Computed values

formula	symmetry	system	functional	remark	result
layered hexagonal (held flat) AlN with Mg on 12.5% of the cation sites and Hf on 12.5% of the cation sites, with the dopants filling whole columns along c	-	no external stress, supercell composition Al<sub>36</sub>Mg<sub>6</sub>Hf<sub>6</sub>N<sub>48</sub>	DFT (r2SCAN)	not checked against measurements	energy relative to the wurtzite phase 153.5 meV per formula unit
α-cristobalite SiO<sub>2</sub>(101) surface with 4.9 single silanol groups/nm²	-	reaction O-Ti(C5H5)(NMe2)2* + NH3 → O-Ti(C5H5)(NH2)(NMe2)* + HNMe2 (co-reactant's ligand exchange; following O-H* + TiCp(NMe2)3 → O-Ti(C5H5)(NMe2)2* + HNMe2; the grafted Ti is bonded to one O of the surface), cell area 1.63 nm²	transition-state theory on r2SCAN+rVV10	this method missed its lab check on barriers; a higher saddle may lie on the way	log10(r/s⁻¹) per free site from the gas at 1 Torr and 100 °C -1.3; log10(r/s⁻¹) per free site from the gas at 1 Torr and 200 °C -0.8; log10(r/s⁻¹) per free site from the gas at 1 Torr and 300 °C -0.4; log10(r/s⁻¹) per free site from the gas at 1 Torr and 400 °C -0.1; common logarithm of the rate coefficient in s⁻¹ for reaction from the adsorbed state at T = 100 °C -0.2; common logarithm of the rate coefficient in s⁻¹ for reaction from the adsorbed state at T = 200 °C 2.2
monoclinic ZrO2	P21/c	Ru on Zr's site, charge 0, spin 1, about C1 symmetry	DD-PBE0 on HSE06 geometries	-	combined contribution of all oxygen atoms to the net spin magnetisation 0.40 electrons; combined contribution of all ruthenium atoms to the net spin magnetisation 1.57 electrons; combined contribution of all zirconium atoms to the net spin magnetisation 0.03 electrons
monoclinic Ga<sub>2</sub>O<sub>3</sub>	-	substitutional tin impurity at the gallium site neighboring an oxygen monovacancy, Ga site of CN 6 (mean Ga–O 2.00 Å) plus O site of CN 4 (mean O–Ga 2.01 Å), net spin 1 μB at charge +2, 0 μB at charge +1, metastable at charges +2 and +1	hybrid DFT (HSE06)	one charge is never the lowest (negative U); the pair isn't bound at some charges; the host also self-traps holes; such energies were too low in their lab check	vertical emission energy for radiative capture of a hole by the defect in charge state +1 1.18 eV; optical ionization energy (vertical) for hole detrapping from charge +2 3.65 eV
Ga1 P1	F-43m, no. 216	Si_P at the Ga core of the 90° Shockley partial dislocation, Burgers vector 1/6⟨112⟩, line along ⟨110⟩, glide plane (111), core structure: glide set, with the double-period reconstruction, one defect per 15.4 Å of line	dielectric-dependent r2SCAN hybrid on r2SCAN geometries	the same calculation in r2SCAN missed its lab check in Si; only the best place tried, as it's hardly bound or is repelled; includes the potential of a charged line, which depends on the cell	binding energy to the dislocation (positive = attractive) for a mid-gap Fermi level, charge state +1 at the core and -1 in the bulk 0.10 eV
amorphous mixed oxide of indium, gallium and zinc in the atomic proportions 1:1:2	-	O atom (bonded to 1 In and 2 Zn; 3.25 Å from the defect) at an O vacancy (charge 0; the missing O was bonded to 1 In, 1 Ga and 2 Zn; nearest metals Zn at 1.8 Å, In at 1.9 Å, Zn at 1.9 Å, Ga at 2.5 Å and Zn at 3.4 Å)	HSE06 on r2SCAN geometries	such values missed their lab check; a learned potential made the glass	¹⁷O quadrupole coupling constant (C_Q) 4.64 MHz
a-InGaZnO<sub>4</sub> terminated by OH at an areal density of 6.9 nm⁻²	-	band of the Ga-O stretch of OH bonded to Ga (one mode per cell) at the reacting site after the step O-H* + SiMe3(NMe2) → O-SiMe3* + HNMe2, 1.2 nm² surface cell	DFT (PBEsol)	not checked against measurements; one small patch, and a learned potential made the glass; the product may have lower forms	IR band intensity per simulation cell (electric field along the surface normal) 7.0 km/mol
ferroelectric Pca2_1 Hf<sub>0.5</sub>Zr<sub>0.5</sub>O<sub>2</sub>(111) film sandwiched between Ru(0001) electrodes under short-circuit conditions	-	film 6 cation planes thick, ordered alloying, hcp Ru at the film's in-plane lattice constant, sharp monodomain, cubic fluorite reference for P, Ta monolayer substituting the top electrode's film-side first plane, polarization pointing from the top interface toward the bottom	RPBE on r2SCAN+rVV10 geometries	not checked against measurements; an electrode reconstructed	out-of-plane electric field E<sub>z</sub> inside the film (negative if antiparallel to P) 4.8 MV/cm